PBEsol run on gamma-molybdenum monocarbide (P-6m2, No. 187), Ag_Mo center, substitution level 1/18 finished: N(E) within ~0.4 eV of EF = 0.298 states/eV per atom
PBEsol run on Fe-Pt-Ni compound Fe4PtNi3 (P4/mmm, No. 123), V_Fe^× center, 32-atom host supercell, chemical potentials taken from the elemental phases finished: formation energy = 1.9 eV